{"compound": "Ga4P3As", "space_group": "Amm2", "method": "r2SCAN", "lowest optical phonon at the zone centre (negative if imaginary) [cm⁻¹]": 72.81, "mean electronic relative permittivity": 9.819, "long-wavelength refractive index (mean over directions)": 3.134}
{"compound": "WMoSeTe3", "space_group": "P3m1", "method": "rev-vdW-DF2", "lowest optical phonon at the zone centre (negative if imaginary) [cm⁻¹]": 24.26}
{"compound": "PtCoOSe", "space_group": "R3m, rhombohedral", "method": "vdW-DF-C09", "lowest optical phonon at the zone centre (negative if imaginary) [cm⁻¹]": 98.37}
{"compound": "SrZrZn6Ge3", "space_group": "P-6", "method": "PET-MAD-S 1.6 (machine-learned potential)", "lowest optical phonon at the zone centre (negative if imaginary) [cm⁻¹]": 62.32}
{"compound": "C", "system": "atomically thin sheet, uniaxially strained in-plane by +2.4%, normal to a shortest lattice vector", "method": "LCBOP (force field)", "lowest optical phonon at the zone centre (negative if imaginary) [cm⁻¹]": 826.3}
{"compound": "CuAlTe2", "space_group": "P3m1, trigonal", "system": "+1% biaxial (0001) strain at constant perpendicular cell length", "method": "PET-MAD-S 1.6+D3(BJ) (machine-learned potential)", "lowest optical phonon at the zone centre (negative if imaginary) [cm⁻¹]": 43.51}
{"compound": "PbSiCSn", "space_group": "Pmm2", "method": "PET-OMAD-S (machine-learned potential)", "lowest optical phonon at the zone centre (negative if imaginary) [cm⁻¹]": 54.99}
{"compound": "Pt3Si7", "space_group": "Im-3m, cubic", "method": "SevenNet-0 (machine-learned potential)", "lowest optical phonon at the zone centre (negative if imaginary) [cm⁻¹]": -39.58}
{"compound": "CsKMgTe2", "space_group": "P-4m2", "method": "PET-OMAD-S (machine-learned potential)", "lowest optical phonon at the zone centre (negative if imaginary) [cm⁻¹]": 53.14}
{"compound": "AlSb", "space_group": "F-43m", "system": "-1.2% biaxial strain in the (001) plane", "method": "r2SCAN", "lowest optical phonon at the zone centre (negative if imaginary) [cm⁻¹]": 319.4}
{"compound": "LiAsF6", "space_group": "R-3, rhombohedral", "system": "-3% [11-20] uniaxial strain", "method": "PBEsol", "lowest optical phonon at the zone centre (negative if imaginary) [cm⁻¹]": 92.03, "mean electronic relative permittivity": 2.087, "long-wavelength refractive index (mean over directions)": 1.445}
{"compound": "GeZn3O4", "space_group": "P3m1, trigonal", "method": "SevenNet-0 (machine-learned potential)", "lowest optical phonon at the zone centre (negative if imaginary) [cm⁻¹]": 18.70}